W(110) (clean surface), HfI4 adsorbed on a full inhibitor layer of pyridine (bound by pyridine → C5H4N* + ½ H2; 4.7 per nm²), 1.48 nm² of surface per supercell by r2SCAN+rVV10 -> nearest-neighbour distance from the molecule's I to inhibitor H 3.13 Å, vertical distance of the precursor's Hf above the undisturbed layer's highest heavy atom 3.9 Å, Bader charge of the adsorbate -0.12 e